Relaxed structures from a DFT study of these cases:
- N on O's site with added F near the interface of amorphous SiO2 on amorphous InGaZnO4
- N on O's site near the interface of amorphous SiO2 on amorphous InGaZnO4

They can include metastable forms and reference structures, such as a clean host or a free molecule. Learned potentials proposed many of the starting structures, and made any amorphous part.

A periodic cell (FGa20In20NO149Si35Zn20, charge -2), relaxed in r2SCAN:
246
Lattice="11 0 0 0 11 0 0 0 26.3236" pbc="T T T"
O 4.775 10.296 0.012
Si 9.322 10.048 0.098
O 7.632 9.956 0.151
O 9.769 0.531 0.379
O 6.731 1.882 0.355
O 4.651 3.749 0.538
O 1.542 7.478 0.508
Zn 8.851 2.121 0.622
Zn 0.472 5.77 0.592
Ga 6.291 0.152 0.707
O 2.182 2.508 0.698
O 2.125 10.462 0.77
In 5.423 5.777 0.966
O 9.569 6.019 0.987
O 6.68 7.433 1.15
O 9.997 9.017 1.174
Ga 0.9 8.68 1.937
Zn 2.977 3.881 1.991
In 8.664 7.536 1.954
In 1.898 1.004 2.177
O 9.004 3.251 2.152
O 1.057 4.729 2.185
O 6.065 10.769 2.455
O 4.277 5.381 2.671
Zn 4.632 9.364 2.717
Ga 10.658 3.618 2.839
O 2.683 8.44 2.815
O 5.969 2.842 3.108
O 10.912 7.456 3.104
O 0.73 10.237 3.098
O 0.374 1.984 3.213
O 3.517 10.907 3.271
O 3.094 2.505 3.402
Zn 7.841 2.532 3.496
Zn 3.629 6.976 3.743
O 8.168 8.576 3.661
Ga 5.552 4.497 3.792
O 7.006 5.633 3.839
Zn 7.394 10.298 3.872
In 5.024 1.199 3.972
Zn 0.769 5.891 3.956
Ga 2.24 9.859 4.137
O 8.55 0.834 4.21
O 5.118 8.178 4.217
O 10.328 4.538 4.451
In 10.646 0.606 4.621
Zn 6.805 7.405 4.849
In 9.937 8.184 4.838
O 2.4 6.149 4.941
Ga 2.559 2.22 5.172
O 6.094 10.836 5.22
O 1.766 0.548 5.314
O 4.76 4.611 5.442
In 8.382 4.979 5.375
O 7.317 3.172 5.468
O 2.652 8.995 5.669
O 4.275 1.921 5.842
O 8.52 6.995 5.807
O 10.641 9.843 5.753
Zn 4.991 9.281 5.958
O 1.83 3.614 6.13
O 0.172 6.983 6.123
In 7.994 1.289 6.328
O 10.172 1.858 6.266
Zn 10.879 3.67 6.322
Ga 3.142 4.978 6.319
Ga 1.887 7.532 6.512
Ga 5.604 3.533 6.745
O 6.177 7.923 6.926
O 9.484 4.795 7.213
In 1.982 10.49 7.221
O 8.191 10.465 7.327
O 3.02 6.415 7.446
O 6.159 1.828 7.476
O 4.206 10.139 7.527
Ga 4.506 0.96 7.592
O 6.624 4.922 7.585
Ga 10.061 6.59 7.596
Zn 10.062 9.828 7.641
Ga 7.516 8.817 7.822
O 3.97 3.917 7.877
O 2.725 1.32 7.988
O 1.543 8.628 8.141
O 9.225 8.12 8.238
O 8.525 2.254 8.311
Zn 10.393 1.686 8.364
Zn 5.658 6.627 8.408
O 0.325 0.01 8.459
Ga 2.431 3.006 8.562
Ga 7.964 4.032 8.559
O 0.583 3.273 8.744
O 0.391 6.124 8.841
Ga 6.842 1.442 9.26
In 2.268 7.022 9.415
O 5.051 0.734 9.507
O 4.337 7.676 9.517
O 6.859 9.072 9.534
In 4.789 9.65 9.749
O 6.641 3.246 9.82
Ga 10.784 4.64 9.751
O 8.95 5.009 9.773
Zn 4.878 4.146 10.037
Zn 1.026 9.799 10.064
O 3.132 3.027 10.288
O 6.202 6.072 10.41
O 7.821 0.647 10.559
O 3.342 5.658 10.651
In 8.437 9.62 10.813
O 2.934 10.266 10.797
O 10.39 10.385 10.908
O 1.409 8.093 11.105
In 3.513 1.226 11.249
Ga 7.907 5.789 11.179
O 9.751 2.502 11.328
O 0.416 4.954 11.448
Ga 4.72 6.774 11.356
O 8.927 7.329 11.545
Zn 2.302 4.276 11.585
In 7.617 2.5 11.734
Ga 10.668 0.999 11.848
O 1.406 1.633 12.017
F 4.932 3.916 11.989
O 5.697 1.501 12.068
O 4.79 8.599 12.05
In 0.171 6.934 12.372
N 7.86 4.479 12.515
Zn 9.945 4.028 12.633
In 2.725 8.993 12.746
O 7.535 9.571 12.705
O 4.576 6.08 13.206
O 9.986 0.123 13.423
O 3.602 1.058 13.409
Zn 8.495 7.946 13.389
O 2.517 4.3 13.516
O 2.123 6.968 13.457
Si 5.206 1.371 13.621
O 10.34 8.448 13.63
Ga 5.78 9.2 13.585
Zn 7.95 0.169 13.737
In 6.116 4.444 13.751
O 10.146 5.703 13.758
O 1.382 10.111 13.825
Si 3.128 5.774 13.941
O 8.224 2.035 14.017
In 1.862 2.234 14
O 5.989 0.016 14.143
O 10.787 2.82 14.064
Si 10.831 9.907 14.13
O 6.829 7.833 14.421
O 5.434 2.662 14.514
O 4.094 9.148 14.594
Si 9.449 2.56 14.951
Si 9.729 5.486 15.294
O 6.29 5.427 15.523
O 9.057 4.029 15.558
O 3.37 5.763 15.552
Si 7.035 6.803 15.692
O 10.321 10.009 15.695
O 8.668 6.635 15.751
O 2.058 2.098 15.994
Si 3.986 9.646 16.143
O 9.747 1.55 16.196
O 0.085 5.605 16.166
O 2.712 10.568 16.501
Si 9.499 0.016 16.644
O 5.324 10.445 16.557
O 7.89 10.76 16.557
O 4.423 3.745 16.961
Si 3.616 5.13 17.011
O 6.535 7.549 17.038
Si 2.446 1.057 17.121
O 4 8.386 17.16
Si 6.511 0.162 17.325
O 6.287 1.767 17.367
O 2.142 4.912 17.695
Si 0.629 5.476 17.654
Si 4.959 2.552 17.884
Si 5.162 7.528 17.887
O 3.763 1.474 17.998
O 4.488 6.07 18.023
O 1.276 0.98 18.243
O 9.955 10.763 18.173
O 0.609 6.978 18.289
O 10.625 4.54 18.53
O 6.523 10.624 18.868
Si 10.927 0.714 19.045
O 10.065 2.06 19.323
O 5.659 8.132 19.328
O 5.357 3.15 19.352
O 2.615 8.111 19.646
Si 1.173 7.375 19.73
Si 10.356 3.568 19.782
Si 5.855 9.633 19.941
O 3.13 3.996 20.449
O 4.333 10.005 20.401
O 0.288 0.026 20.459
O 0.171 8.388 20.5
Si 4.719 3.86 20.634
O 1.354 6.025 20.592
O 0.665 3.501 20.719
O 9.126 4.118 20.71
O 5.261 5.374 20.862
Si 3.336 8.84 20.906
Si 1.787 4.567 21.105
Si 0.603 9.72 21.331
O 6.712 9.713 21.304
O 2.166 9.575 21.747
O 4.06 7.671 21.786
O 5.008 2.989 21.968
Si 5.022 6.406 22.082
Si 8.836 3.943 22.29
O 6.494 6.942 22.429
O 7.568 2.985 22.53
O 1.934 4.72 22.7
O 10.804 9.819 22.71
O 8.91 8.01 22.84
Si 6.735 10.329 22.815
O 6.066 0.805 22.882
Si 6.119 2.407 22.978
O 10.171 3.403 23.013
O 8.537 5.38 23.039
O 8.315 10.572 23.141
Si 7.862 6.859 23.238
O 4.394 5.549 23.334
Si 9.43 9.446 23.422
Si 2.941 5.053 23.902
O 6.065 9.332 23.867
O 5.776 2.893 24.486
Si 10.588 3.417 24.585
O 2.388 6.337 24.733
O 0.764 2.332 24.799
O 2.994 3.679 24.765
O 7.595 6.91 24.842
O 9.715 9.368 24.998
O 3.023 0.917 25.081
O 2.852 9.068 25.068
O 10.926 4.91 25.169
O 9.16 3.144 25.34
Si 2.273 2.355 25.413
In 8.72 5.242 25.651
Si 2.763 7.569 25.726
In 6.191 8.43 25.673
Si 3.174 10.474 25.871
Si 5.952 3.207 26.067
O 4.311 7.268 26.221
O 6.885 4.542 26.291

A periodic cell (FGa20In20NO149Si35Zn20, charge -2), relaxed in r2SCAN:
246
Lattice="11 0 0 0 11 0 0 0 26.3236" pbc="T T T"
O 6.924 4.591 0.025
Si 9.364 10.129 0.05
O 9.833 0.619 0.221
O 7.681 10.035 0.188
O 6.745 1.941 0.4
Zn 0.558 5.831 0.473
Zn 8.889 2.17 0.559
O 2.172 2.558 0.635
O 4.666 3.842 0.556
O 1.611 7.552 0.554
Ga 6.303 0.204 0.719
O 2.252 10.514 0.806
O 9.676 6.108 0.885
In 5.525 5.837 1.099
O 6.799 7.474 1.112
O 10.102 9.151 1.133
In 8.816 7.629 1.849
Zn 2.943 3.952 1.915
O 8.974 3.418 1.994
Ga 0.933 8.78 1.959
O 1.045 4.823 2.127
In 1.904 1.089 2.156
O 6 10.773 2.45
Ga 10.618 3.724 2.732
O 4.174 5.45 2.669
Zn 4.53 9.436 2.705
O 2.669 8.543 2.9
O 0.296 2.072 3.06
O 5.841 2.842 3.072
O 10.887 7.571 3.11
O 0.734 10.366 3.062
Zn 7.753 2.734 3.31
O 3.006 2.597 3.353
O 3.505 10.986 3.402
O 8.164 8.645 3.484
O 6.892 5.541 3.569
Zn 7.543 10.41 3.698
Ga 5.396 4.476 3.782
Zn 3.548 7.012 3.765
Zn 0.728 5.966 3.879
O 8.499 1.061 3.958
In 5.077 1.186 4.048
O 5.079 8.212 4.189
Ga 2.18 9.996 4.22
Zn 6.8 7.386 4.343
O 10.263 4.624 4.361
In 10.56 0.722 4.48
In 9.85 8.215 4.87
O 2.304 6.21 4.974
Ga 2.507 2.28 5.114
O 6.352 10.908 5.212
O 1.608 0.674 5.316
In 8.285 5.007 5.333
O 7.223 3.237 5.388
O 4.711 4.705 5.464
O 8.278 7.009 5.548
O 9.77 10.11 5.574
O 1.667 9.063 5.651
O 4.222 2.022 5.801
Zn 5.314 9.271 5.9
O 10.051 1.978 6.129
O 1.771 3.649 6.132
In 7.922 1.285 6.175
Zn 10.811 3.774 6.17
O 0 6.95 6.151
Ga 3.078 5.01 6.338
Ga 1.717 7.498 6.553
Ga 5.537 3.511 6.705
O 3.936 10.266 6.72
O 6.128 8.013 7.139
O 9.408 4.819 7.193
In 1.909 10.518 7.262
O 6.128 1.844 7.378
O 2.981 6.488 7.433
Ga 4.556 0.812 7.491
Zn 9.834 10.009 7.52
O 6.557 4.86 7.637
Ga 10.024 6.558 7.689
O 7.903 10.671 7.753
O 3.902 3.95 7.891
O 9.207 8.185 7.998
Ga 7.462 8.849 8.028
O 2.839 1.231 8.171
Zn 10.422 1.779 8.185
O 0.192 0.046 8.277
O 8.54 2.189 8.28
O 1.52 8.62 8.304
Zn 5.634 6.554 8.4
Ga 2.456 2.951 8.594
Ga 7.885 3.915 8.586
O 0.621 3.225 8.835
O 0.416 6.061 8.828
O 5.327 0.212 9.13
Ga 7.069 1.023 9.065
In 2.371 6.991 9.455
O 4.433 7.589 9.623
O 6.632 2.955 9.752
Ga 10.741 4.615 9.754
O 8.877 4.947 9.8
O 7.032 8.748 9.799
Zn 4.95 3.943 9.911
Zn 0.563 9.245 9.956
In 5.102 9.468 10.232
O 3.235 3.006 10.331
O 6.015 5.613 10.411
F 10.185 7.765 10.655
O 7.609 0.387 10.755
O 3.228 5.6 10.776
O 10.338 10.389 10.813
In 8.546 9.282 11.129
Ga 7.726 5.57 11.248
O 1.664 8.089 11.208
O 3.381 10.216 11.155
In 3.341 1.205 11.346
O 9.681 2.409 11.301
Ga 4.727 6.552 11.415
O 0.353 4.889 11.469
In 7.521 2.306 11.605
Zn 2.19 4.16 11.594
Ga 10.659 0.942 11.765
O 8.065 7.188 11.917
O 1.356 1.68 12.017
O 5.346 1.978 12.071
O 4.976 8.306 12.198
In 0.38 6.87 12.397
N 7.803 4.201 12.522
Zn 9.872 3.923 12.613
In 2.859 8.952 12.84
O 7.729 9.49 13.069
O 4.698 5.598 13.162
O 10.078 0.116 13.387
O 3.485 1.046 13.544
O 2.503 4.143 13.535
O 2.322 6.823 13.481
O 10.383 8.399 13.515
Si 5.067 1.433 13.609
O 10.151 5.667 13.72
Zn 8.54 7.714 13.69
Ga 5.906 9.128 13.663
O 5.936 0.06 13.763
Zn 7.985 0.2 13.823
Si 3.239 5.554 13.949
O 1.428 10.022 13.874
In 6.35 4.244 14.012
In 1.781 2.162 14.103
O 10.77 2.818 14.09
Si 10.86 9.854 14.082
O 8.2 1.995 14.277
O 4.178 9.145 14.618
O 5.367 2.593 14.658
O 6.745 7.809 14.714
Si 9.5 2.535 15.06
Si 9.824 5.457 15.281
O 9.133 4.029 15.639
O 3.503 5.636 15.553
O 10.307 9.938 15.642
O 6.44 5.321 15.712
O 8.763 6.641 15.698
Si 7.111 6.738 15.867
O 2.059 2.048 16.102
O 0.19 5.611 16.123
Si 4.131 9.69 16.148
O 9.926 1.517 16.26
O 5.437 10.622 16.356
O 2.818 10.525 16.566
O 7.974 10.802 16.564
Si 9.593 10.977 16.644
O 4.495 3.733 17.084
Si 3.681 5.108 17.061
Si 2.525 1.006 17.2
O 4.321 8.48 17.202
Si 6.582 0.199 17.303
O 6.756 7.36 17.314
O 6.397 1.799 17.473
Si 0.684 5.49 17.638
O 2.19 4.917 17.704
O 3.863 1.429 18.043
Si 5.036 2.533 17.984
Si 5.305 7.495 18.011
O 4.492 6.106 18.061
O 10.061 10.705 18.165
O 0.649 7 18.251
O 1.403 0.873 18.364
O 10.659 4.56 18.489
O 6.511 10.527 18.783
Si 10.984 0.687 19.064
O 10.15 2.064 19.25
O 5.401 3.109 19.464
O 5.713 8.089 19.477
O 2.643 8.16 19.602
Si 10.388 3.574 19.737
Si 1.208 7.409 19.695
Si 5.886 9.639 19.965
O 4.364 10.028 20.392
O 0.222 0.047 20.524
O 3.14 3.99 20.474
O 1.405 6.057 20.544
O 0.202 8.409 20.475
O 9.12 4.086 20.63
O 0.674 3.554 20.708
Si 4.723 3.859 20.702
O 5.26 5.381 20.883
Si 3.353 8.87 20.881
Si 1.804 4.609 21.108
Si 0.616 9.726 21.342
O 6.76 9.828 21.298
O 2.19 9.618 21.714
O 4.038 7.691 21.776
O 4.978 3.018 22.057
Si 5.025 6.445 22.078
Si 8.835 3.972 22.219
O 6.49 7.004 22.396
O 7.559 3.033 22.497
O 1.948 4.819 22.698
O 10.865 9.771 22.749
O 8.902 8.053 22.784
Si 6.801 10.395 22.827
O 6.106 0.852 22.95
O 10.175 3.439 22.939
O 8.55 5.429 22.912
Si 6.138 2.456 23.025
O 8.39 10.638 23.108
Si 7.871 6.887 23.183
O 4.411 5.609 23.348
Si 9.447 9.458 23.402
Si 2.966 5.098 23.914
O 6.171 9.356 23.861
O 5.831 2.962 24.528
Si 10.601 3.458 24.509
O 0.777 2.369 24.714
O 3.026 3.692 24.718
O 2.442 6.348 24.819
O 7.622 6.904 24.788
O 3.023 0.941 25.039
O 9.672 9.344 24.984
O 10.958 4.942 25.091
O 2.9 9.098 25.075
O 9.166 3.196 25.26
Si 2.274 2.382 25.356
In 8.738 5.267 25.64
In 6.254 8.461 25.672
Si 2.838 7.614 25.776
Si 3.232 10.518 25.85
Si 5.973 3.278 26.113
O 4.379 7.331 26.29
O 4.841 10.358 26.258

A periodic cell (FGa20In20NO149Si35Zn20, net moment 2 μB), relaxed in r2SCAN:
246
Lattice="11 0 0 0 11 0 0 0 26.3236" pbc="T T T"
O 6.894 4.569 0.011
Si 9.334 10.105 0.088
O 4.757 10.321 0.119
O 7.641 10.001 0.161
O 9.779 0.58 0.412
O 6.732 1.923 0.417
O 1.581 7.506 0.541
Zn 8.856 2.169 0.63
O 4.655 3.792 0.592
Zn 0.493 5.814 0.587
Ga 6.306 0.184 0.747
O 2.178 2.538 0.744
O 2.095 10.449 0.818
In 5.456 5.832 0.966
O 9.595 6.051 1.028
O 6.732 7.479 1.176
O 10.026 9.075 1.165
Ga 0.945 8.791 1.908
Zn 3.045 3.921 1.985
In 8.719 7.6 1.981
In 1.926 1.048 2.208
O 9.09 3.263 2.189
O 1.112 4.791 2.214
O 6.112 10.832 2.514
O 4.357 5.453 2.709
Zn 4.643 9.444 2.706
Ga 10.721 3.68 2.879
O 2.683 8.511 2.866
O 10.934 7.563 3.122
O 0.764 10.345 3.128
O 6.059 2.92 3.19
O 3.533 10.975 3.317
O 0.521 2.107 3.373
O 3.23 2.583 3.444
Zn 7.909 2.535 3.497
Zn 3.68 7.044 3.731
Ga 5.609 4.578 3.834
O 8.199 8.575 3.762
Zn 0.825 5.992 3.895
Zn 7.425 10.329 3.944
In 5.06 1.27 3.997
O 7.081 5.698 3.988
O 8.611 0.867 4.223
O 5.161 8.255 4.208
Ga 2.254 9.909 4.186
O 10.341 4.646 4.477
In 10.7 0.649 4.656
Zn 6.834 7.464 4.899
In 9.981 8.251 4.885
O 2.436 6.232 4.951
Ga 2.62 2.305 5.171
O 6.103 10.927 5.271
O 1.864 0.64 5.414
O 4.831 4.686 5.49
In 8.4 4.995 5.488
O 7.321 3.173 5.61
O 2.788 9.067 5.718
O 10.959 9.835 5.723
Zn 4.987 9.354 5.935
O 4.327 1.984 5.972
O 8.635 7.028 6.037
O 1.88 3.666 6.166
Zn 10.933 3.758 6.224
O 0.213 7.052 6.171
O 10.2 1.947 6.26
Ga 3.191 5.043 6.314
In 7.991 1.282 6.358
Ga 1.935 7.592 6.475
O 8.433 10.291 6.742
Ga 5.624 3.503 6.771
O 6.222 8.002 6.903
O 9.527 4.752 7.321
In 2.103 10.565 7.253
O 3.003 6.464 7.465
Ga 9.994 6.69 7.566
Zn 10.201 9.898 7.552
O 4.284 10.204 7.613
Ga 4.593 1.015 7.711
O 6.241 1.784 7.684
O 6.687 4.842 7.692
Ga 7.594 8.955 7.668
O 4.006 4 7.843
Zn 10.564 1.772 8.239
O 1.621 8.694 8.181
Zn 5.763 6.527 8.285
O 0.43 0.081 8.425
O 2.862 1.347 8.366
O 8.628 2.017 8.434
O 9.277 8.314 8.374
Ga 2.559 3.158 8.59
Ga 8.025 3.841 8.586
O 0.715 3.324 8.816
O 0.279 6.261 8.884
O 7.048 9.933 9.228
In 2.26 7.062 9.388
Ga 6.989 1.14 9.515
O 4.595 7.556 9.496
F 7.344 7.226 9.635
Ga 10.783 4.696 9.678
In 4.853 9.581 9.695
O 5.111 0.692 9.835
O 6.859 3.044 9.934
O 8.93 4.806 9.909
Zn 0.974 9.683 9.954
O 3.297 3.111 10.391
Zn 5.156 3.704 10.541
In 8.537 9.046 10.549
O 10.24 10.229 10.635
O 3.148 5.814 10.735
O 2.905 10.048 10.678
In 3.123 1.078 10.846
O 5.999 5.483 10.841
Ga 7.865 5.862 11.042
O 7.954 0.808 11.127
O 1.319 8.08 11.146
O 9.911 2.59 11.435
O 0.502 4.945 11.35
Ga 4.66 6.643 11.355
Ga 10.406 0.799 11.591
Zn 2.377 4.311 11.597
O 9.049 7.194 11.613
O 1.198 1.338 11.815
In 7.863 2.791 11.851
O 4.708 8.404 12.045
O 5.692 2.584 12.26
In 0.166 6.843 12.373
O 7.455 9.287 12.405
N 7.56 4.776 12.664
In 2.66 8.907 12.702
Zn 10.871 3.774 12.757
O 3.601 1.122 12.945
Zn 7.871 0.133 13.062
O 4.404 5.642 13.158
O 9.868 10.971 13.232
Si 5.112 1.53 13.425
Zn 8.473 7.92 13.449
Ga 5.733 9.181 13.436
O 5.933 0.106 13.454
O 2.192 4.225 13.5
O 2.087 6.927 13.499
O 10.201 5.439 13.653
O 10.361 8.365 13.658
O 1.304 10.209 13.8
In 1.72 1.464 13.909
O 8.189 1.994 13.886
In 5.859 4.266 14.005
Si 2.947 5.61 13.964
Si 10.732 9.874 14.089
O 10.831 2.503 14.173
O 6.747 7.923 14.463
O 4.05 9.249 14.455
O 5.177 2.462 14.72
Si 9.376 2.442 14.914
Si 9.709 5.375 15.191
O 8.991 3.944 15.426
O 8.644 6.593 15.44
O 3.291 5.644 15.544
O 6.234 5.457 15.562
O 10.239 10.035 15.628
Si 7.018 6.819 15.663
O 2.197 1.906 15.798
Si 4.035 9.674 16.043
O 9.553 1.505 16.212
O 10.988 5.529 16.154
O 5.325 10.626 16.229
O 2.704 10.446 16.523
O 7.82 10.651 16.625
Si 9.402 10.96 16.657
O 4.386 3.74 17.028
Si 3.549 5.107 17.047
O 4.235 8.421 17.028
Si 2.461 0.979 17.064
O 6.68 7.447 17.11
Si 6.427 0.172 17.265
O 6.28 1.782 17.387
O 2.069 4.894 17.703
Si 0.537 5.417 17.658
Si 4.927 2.521 17.919
Si 5.246 7.494 17.881
O 3.749 1.413 17.963
O 4.436 6.103 17.98
O 1.214 1.028 18.089
O 9.963 10.706 18.144
O 0.483 6.919 18.277
O 10.567 4.447 18.52
O 6.261 10.569 18.762
Si 10.944 0.677 18.993
O 10.058 1.986 19.345
O 5.649 8.083 19.345
O 5.289 3.075 19.405
O 2.511 8.032 19.614
Si 1.051 7.328 19.721
Si 10.335 3.498 19.807
Si 5.736 9.608 19.934
O 4.205 9.917 20.38
O 0.427 10.972 20.354
O 3.11 4.074 20.469
O 0.06 8.365 20.471
O 1.211 5.99 20.605
O 0.66 3.454 20.727
Si 4.688 3.841 20.675
O 9.103 4.053 20.724
O 5.319 5.324 20.879
Si 3.243 8.73 20.891
Si 1.736 4.566 21.131
Si 0.558 9.68 21.296
O 6.608 9.785 21.278
O 4.011 7.575 21.739
O 2.084 9.418 21.781
O 4.94 2.986 22.024
Si 5.024 6.366 22.081
Si 8.804 3.936 22.309
O 6.466 6.968 22.447
O 7.521 2.998 22.568
O 10.712 9.903 22.629
O 1.905 4.729 22.726
Si 6.657 10.35 22.815
O 5.997 0.823 22.935
O 8.885 8.034 22.851
Si 6.073 2.423 23.024
O 10.147 3.412 23.038
O 8.52 5.394 23.019
O 8.236 10.585 23.133
Si 7.848 6.868 23.234
O 4.389 5.521 23.338
Si 9.381 9.49 23.399
Si 2.933 5.055 23.916
O 6 9.343 23.874
O 5.753 2.914 24.539
Si 10.575 3.45 24.605
O 0.743 2.36 24.849
O 2.981 3.691 24.801
O 2.411 6.347 24.761
O 7.593 6.921 24.846
O 9.711 9.447 24.974
O 3.002 0.93 25.15
O 2.868 9.091 25.099
O 10.923 4.946 25.185
O 9.144 3.197 25.365
Si 2.255 2.374 25.451
In 8.728 5.292 25.683
Si 2.79 7.585 25.74
In 6.224 8.459 25.677
Si 3.167 10.483 25.922
Si 5.951 3.239 26.11
O 4.343 7.303 26.238

A periodic cell (FGa20In20NO149Si35Zn20, charge -2), relaxed in r2SCAN:
246
Lattice="11 0 0 0 11 0 0 0 26.3236" pbc="T T T"
O 6.887 4.568 -0.001
O 4.8 10.33 0.01
O 7.629 9.979 0.143
Si 9.318 10.057 0.109
O 9.773 0.536 0.396
O 6.752 1.908 0.389
O 1.517 7.52 0.533
O 4.657 3.768 0.576
Zn 0.478 5.79 0.632
Ga 6.307 0.18 0.729
Zn 8.871 2.135 0.664
O 2.171 2.565 0.739
O 2.169 10.532 0.793
In 5.41 5.809 0.96
O 9.576 6.023 1.041
O 6.722 7.427 1.151
O 9.961 9.022 1.205
Zn 2.963 3.928 2.037
Ga 0.823 8.694 2.006
In 8.679 7.52 2.055
In 1.9 1.044 2.206
O 9.026 3.231 2.209
O 1.051 4.784 2.255
O 6.074 10.799 2.475
O 4.295 5.415 2.684
Zn 4.6 9.426 2.705
Ga 10.65 3.671 2.912
O 2.552 8.46 2.876
O 6.008 2.88 3.131
O 0.716 10.327 3.087
O 10.798 7.51 3.192
O 0.452 2.077 3.334
O 3.496 10.925 3.308
O 3.169 2.532 3.426
Zn 7.873 2.518 3.572
Zn 3.587 7.008 3.717
Ga 5.559 4.527 3.804
O 8.109 8.498 3.797
Zn 7.371 10.266 3.926
In 5.021 1.24 3.974
O 7.023 5.654 4.008
Zn 0.689 5.959 4.057
O 5.075 8.203 4.115
O 8.575 0.777 4.196
Ga 2.193 9.887 4.184
O 10.232 4.605 4.502
In 10.657 0.611 4.634
Zn 6.712 7.414 4.903
O 2.388 6.184 4.952
In 9.858 8.225 4.998
Ga 2.579 2.26 5.175
O 6.044 10.872 5.221
O 1.82 0.591 5.372
O 4.754 4.587 5.439
O 7.31 3.035 5.519
In 8.238 4.963 5.622
O 2.748 9.025 5.698
O 10.928 9.801 5.705
O 4.287 1.927 5.935
Zn 4.943 9.325 5.933
O 1.8 3.641 6.088
Zn 10.852 3.674 6.229
O 0.194 6.992 6.176
O 8.57 7.002 6.152
O 10.157 1.85 6.27
Ga 3.134 4.979 6.301
In 7.948 1.129 6.358
Ga 1.92 7.559 6.505
Ga 5.551 3.381 6.714
O 8.325 10.095 6.748
O 6.098 7.929 6.772
In 2.043 10.517 7.241
O 9.512 4.695 7.312
O 3.059 6.429 7.44
O 6.668 4.732 7.501
Zn 10.118 9.876 7.544
O 6.187 1.681 7.614
Ga 10.029 6.626 7.648
O 4.216 10.141 7.609
Ga 7.594 8.612 7.735
Ga 4.527 0.941 7.753
O 3.945 3.935 7.808
Zn 5.569 6.462 8.184
O 1.623 8.631 8.179
O 2.787 1.315 8.266
Zn 10.498 1.721 8.302
O 0.375 0.022 8.404
O 8.555 1.976 8.387
O 9.405 8.271 8.402
Ga 2.533 3.089 8.643
Ga 7.982 3.833 8.556
O 0.687 3.252 8.839
O 0.364 6.103 8.87
F 7.311 7.037 8.949
O 6.97 9.706 9.213
In 2.277 6.992 9.404
Ga 6.906 1.171 9.455
O 4.484 7.532 9.502
Ga 10.749 4.597 9.743
In 4.825 9.54 9.702
O 5.046 0.669 9.756
O 6.756 3.06 9.826
O 8.905 4.838 9.821
Zn 0.97 9.667 9.962
O 3.281 3.094 10.403
Zn 5.125 3.802 10.59
O 6.022 5.584 10.708
In 8.497 9.344 10.657
O 2.909 10.096 10.733
O 10.33 10.334 10.734
O 3.15 5.741 10.798
O 7.78 0.637 11.019
In 3.229 1.1 11.048
Ga 7.858 5.745 11.133
O 1.364 8.057 11.111
O 9.847 2.55 11.211
Ga 4.671 6.646 11.366
O 0.367 4.946 11.45
O 8.869 7.283 11.472
Zn 2.2 4.263 11.582
Ga 10.588 0.936 11.663
In 7.791 2.662 11.718
O 1.319 1.558 11.898
O 4.769 8.444 12.033
O 5.622 2.486 12.136
In 0.238 6.889 12.399
O 7.494 9.386 12.544
N 7.951 4.57 12.611
Zn 10.013 4.051 12.653
In 2.717 8.925 12.698
Zn 7.914 0.211 13.15
O 3.591 1.213 13.16
O 4.607 5.697 13.161
O 9.96 0.102 13.261
O 2.225 6.89 13.445
Zn 8.476 7.875 13.364
O 5.933 0.173 13.523
Si 5.148 1.619 13.466
O 2.442 4.197 13.508
O 10.32 8.441 13.535
Ga 5.794 9.223 13.461
O 1.364 10.108 13.737
O 10.244 5.705 13.798
In 1.796 2.142 13.923
In 6.284 4.345 13.93
Si 3.149 5.623 13.934
O 8.188 2.002 13.962
O 10.759 2.776 14.022
Si 10.798 9.912 14.019
O 6.821 7.886 14.459
O 4.139 9.23 14.494
O 5.342 2.65 14.669
Si 9.409 2.526 14.897
Si 9.742 5.463 15.3
O 9.019 4.013 15.488
O 3.368 5.692 15.541
O 6.305 5.483 15.6
O 10.298 10.03 15.579
O 8.698 6.643 15.713
Si 7.068 6.856 15.719
O 2.103 2.104 15.912
Si 4.076 9.752 16.04
O 9.733 1.551 16.156
O 0.068 5.523 16.214
O 5.401 10.652 16.261
O 2.761 10.601 16.426
Si 9.51 0.008 16.586
O 7.914 10.748 16.607
Si 3.625 5.153 17.033
Si 2.492 1.085 17.06
O 4.483 3.804 17.051
O 6.631 7.575 17.102
O 4.176 8.551 17.118
Si 6.515 0.216 17.264
O 6.358 1.824 17.403
O 2.159 4.912 17.724
Si 0.63 5.436 17.696
O 3.815 1.479 17.936
Si 5.005 2.569 17.915
Si 5.22 7.591 17.889
O 4.454 6.18 17.986
O 10.054 10.738 18.087
O 1.329 1.023 18.19
O 0.581 6.948 18.304
O 10.649 4.492 18.581
O 6.356 10.605 18.768
Si 10.993 0.688 18.99
O 10.11 2.007 19.33
O 5.359 3.101 19.419
O 5.653 8.136 19.369
O 2.582 8.102 19.646
Si 1.147 7.35 19.744
Si 10.373 3.51 19.824
Si 5.799 9.659 19.937
O 4.28 9.998 20.42
O 0.372 10.97 20.383
O 3.124 3.975 20.477
O 0.139 8.347 20.527
O 1.345 5.996 20.593
Si 4.71 3.838 20.679
O 9.121 4.042 20.729
O 0.668 3.469 20.783
O 5.255 5.355 20.881
Si 3.306 8.812 20.918
Si 1.785 4.553 21.14
Si 0.591 9.694 21.326
O 6.689 9.807 21.275
O 4.048 7.649 21.78
O 2.137 9.512 21.787
O 4.989 2.992 22.028
Si 5.029 6.404 22.09
Si 8.828 3.932 22.316
O 6.502 6.955 22.408
O 7.557 2.982 22.576
O 1.949 4.751 22.727
O 10.76 9.873 22.677
O 8.91 8.024 22.849
Si 6.71 10.342 22.823
O 6.038 0.812 22.945
Si 6.107 2.414 23.032
O 8.537 5.391 23.011
O 10.163 3.414 23.056
Si 7.863 6.864 23.23
O 8.286 10.579 23.162
O 4.41 5.573 23.364
Si 9.416 9.465 23.429
O 6.051 9.306 23.847
Si 2.949 5.101 23.933
O 5.77 2.913 24.533
Si 10.59 3.453 24.625
O 2.4 6.396 24.748
O 0.774 2.376 24.835
O 2.994 3.741 24.815
O 7.59 6.911 24.834
O 9.725 9.387 25.004
O 3.048 0.983 25.107
O 2.848 9.121 25.094
O 10.927 4.954 25.193
O 9.17 3.181 25.394
Si 2.282 2.408 25.454
In 8.72 5.281 25.695
In 6.206 8.451 25.685
Si 2.748 7.625 25.759
Si 3.196 10.53 25.887
Si 5.961 3.228 26.111
O 4.297 7.327 26.27
